DFT results

Task: estimate the r2SCAN+U result for CuMg₁₄NiO₁₆ (space group Pmmm).
Answer: mean Bader atomic volume of copper 8.7 Å3, mean Bader atomic volume of magnesium 4.4 Å3, mean Bader atomic volume of nickel 8.7 Å3 and mean Bader atomic volume of oxygen 13.6 Å3

Task: estimate the r2SCAN meta-GGA result for CsK₂IrO₄ (space group I4/mmm).
Answer: mean Bader atomic volume of cesium 32.2 Å3, mean Bader atomic volume of potassium 20.1 Å3, mean Bader atomic volume of iridium 18.4 Å3 and mean Bader atomic volume of oxygen 16.9 Å3

Q: What does r2SCAN meta-GGA give for Hf₂TaAl (space group P4/mmm)?
A: The mean Bader atomic volume of hafnium is 17.1 Å3, the mean Bader atomic volume of tantalum is 23.9 Å3 and the mean Bader atomic volume of aluminum is 18.9 Å3.

Task: estimate the r2SCAN meta-GGA result for MgAu₂Al₃ (space group Pmc2₁).
Answer: mean Bader atomic volume of magnesium 6.1 Å3, mean Bader atomic volume of gold 35.0 Å3 and mean Bader atomic volume of aluminum 9.4 Å3

Task: estimate the r2SCAN meta-GGA result for FePt₉Zn₂ (space group P4/mmm).
Answer: mean Bader atomic volume of iron 9.4 Å3, mean Bader atomic volume of platinum 16.4 Å3 and mean Bader atomic volume of zinc 9.8 Å3

Task: estimate the r2SCAN+rVV10 result for Sr₂TlN (space group Cmcm).
Answer: mean Bader atomic volume of strontium 20.5 Å3, mean Bader atomic volume of thallium 40.6 Å3 and mean Bader atomic volume of nitrogen 21.1 Å3

Q: What does r2SCAN meta-GGA give for La2AlRhO6 (space group Fm-3m)?
A: The mean Bader atomic volume of lanthanum is 17.4 Å3, the mean Bader atomic volume of aluminum is 3.0 Å3, the mean Bader atomic volume of rhodium is 10.5 Å3 and the mean Bader atomic volume of oxygen is 11.2 Å3.

Q: What does r2SCAN meta-GGA give for Ag₂Zn₅Ga₅ (space group C2/m)?
A: The mean Bader atomic volume of silver is 19.1 Å3, the mean Bader atomic volume of zinc is 14.8 Å3 and the mean Bader atomic volume of gallium is 17.7 Å3.

Task: estimate the r2SCAN meta-GGA result for Sr₃Ir₂In₂ (space group Pbcm).
Answer: mean Bader atomic volume of strontium 20.8 Å3, mean Bader atomic volume of iridium 33.4 Å3 and mean Bader atomic volume of indium 31.0 Å3

Q: What does r2SCAN+rVV10 give for C₁₆H₄₈Si₈ (space group P1̄)?
A: The mean Bader atomic volume of silicon is 13.6 Å3, the mean Bader atomic volume of carbon is 14.5 Å3 and the mean Bader atomic volume of hydrogen is 7.3 Å3.

Q: What does r2SCAN meta-GGA give for LiPu₄Tl₅ (space group P4/mmm)?
A: The mean Bader atomic volume of lithium is 3.8 Å3, the mean Bader atomic volume of plutonium is 24.9 Å3 and the mean Bader atomic volume of thallium is 31.2 Å3.

Q: What does r2SCAN+rVV10 give for Zr₄CTe₅ (space group C2/m)?
A: The mean Bader atomic volume of zirconium is 14.6 Å3, the mean Bader atomic volume of carbon is 17.4 Å3 and the mean Bader atomic volume of tellurium is 34.6 Å3.

Q: What does r2SCAN meta-GGA give for Ca3Ti2O7 (space group Cmcm)?
A: The mean Bader atomic volume of calcium is 11.8 Å3, the mean Bader atomic volume of titanium is 6.6 Å3 and the mean Bader atomic volume of oxygen is 13.4 Å3.

Task: estimate the r2SCAN meta-GGA result for K₂Cd₂O₃ (space group P2₁/c).
Answer: mean Bader atomic volume of potassium 20.0 Å3, mean Bader atomic volume of cadmium 18.5 Å3 and mean Bader atomic volume of oxygen 16.8 Å3

Task: estimate the r2SCAN meta-GGA result for Cs₅Au₂Br (space group Cmcm).
Answer: mean Bader atomic volume of cesium 66.5 Å3, mean Bader atomic volume of gold 59.7 Å3 and mean Bader atomic volume of bromine 52.0 Å3

Task: estimate the r2SCAN meta-GGA result for K2Tl3NpO6 (space group C2/m).
Answer: mean Bader atomic volume of potassium 19.2 Å3, mean Bader atomic volume of thallium 29.1 Å3, mean Bader atomic volume of neptunium 13.3 Å3 and mean Bader atomic volume of oxygen 15.1 Å3

Q: What does r2SCAN+rVV10 give for Ta3SCl7 (space group Cm)?
A: The mean Bader atomic volume of tantalum is 13.0 Å3, the mean Bader atomic volume of sulfur is 24.6 Å3 and the mean Bader atomic volume of chlorine is 25.3 Å3.

Task: estimate the r2SCAN meta-GGA result for NaCeP2S6 (space group P-1).
Answer: mean Bader atomic volume of sodium 10.6 Å3, mean Bader atomic volume of cerium 20.2 Å3, mean Bader atomic volume of phosphorus 10.7 Å3 and mean Bader atomic volume of sulfur 31.2 Å3

Task: estimate the r2SCAN meta-GGA result for SrCuZrS₃ (space group Cmcm).
Answer: mean Bader atomic volume of strontium 18.2 Å3, mean Bader atomic volume of copper 12.2 Å3, mean Bader atomic volume of zirconium 13.7 Å3 and mean Bader atomic volume of sulfur 25.7 Å3

Task: estimate the r2SCAN+U result for MgMnFeO₄ (space group P4₁22).
Answer: mean Bader atomic volume of magnesium 5.3 Å3, mean Bader atomic volume of manganese 7.8 Å3, mean Bader atomic volume of iron 7.6 Å3 and mean Bader atomic volume of oxygen 13.8 Å3

Q: What does r2SCAN meta-GGA give for Cu₄Au₅Ga₂ (space group C2/m)?
A: The mean Bader atomic volume of copper is 11.6 Å3, the mean Bader atomic volume of gold is 18.6 Å3 and the mean Bader atomic volume of gallium is 12.9 Å3.

Task: estimate the r2SCAN meta-GGA result for FeCoB2 (space group Pmc21).
Answer: mean Bader atomic volume of iron 8.6 Å3, mean Bader atomic volume of cobalt 8.8 Å3 and mean Bader atomic volume of boron 6.8 Å3

Q: What does r2SCAN+rVV10 give for Nb₂Se (space group P4/nmm)?
A: The mean Bader atomic volume of niobium is 16.6 Å3 and the mean Bader atomic volume of selenium is 23.9 Å3.

Task: estimate the r2SCAN+rVV10 result for BaSr₂GeO (space group P4/mmm).
Answer: mean Bader atomic volume of barium 27.3 Å3, mean Bader atomic volume of strontium 20.9 Å3, mean Bader atomic volume of germanium 51.2 Å3 and mean Bader atomic volume of oxygen 15.7 Å3